First-principles data

CH2CCHC(CH2)OH(ads) on Mo(111)
functional: detailed balance with unit sticking on optB88-vdW//rev-vdW-DF2
remark: the same calculation in rev-vdW-DF2 missed its lab check on binding energies
log10 of the desorption rate constant in s⁻¹ at 200 °C: -21.0
log10 of the desorption rate constant in s⁻¹ at 300 °C: -13.9
log10 of the desorption rate constant in s⁻¹ at 400 °C: -8.9